gas-phase reaction SnMe3(NEt2) → SnMe3(NHEt) + C2H4 by transition-state theory on PBE0-D3(BJ) (remark: not checked against measurements) → log10 of the HPL rate constant k∞ in s⁻¹ at 200 °C -13.8, log10 of the HPL rate constant k∞ in s⁻¹ at 300 °C -9.0, log10 of the HPL rate constant k∞ in s⁻¹ at 400 °C -5.7
fluorine incorporated in place of oxygen in an amorphous oxide of In, Ga and Zn in the atomic ratio 1:3:6, at an O site originally bonded to Ga at 1.83 Å, Zn at 1.94 Å, Zn at 1.94 Å, Zn at 2.40 Å, Fermi level at the conduction band minimum, against ½F2 and ½O2 by DD-PBE0 (remark: a learned potential made the glass; not checked against measurements; one site in one model) → defect formation energy E^f[X^q] for q = +1 -0.05 eV, defect formation energy E^f[X^q] for q = -1 0.32 eV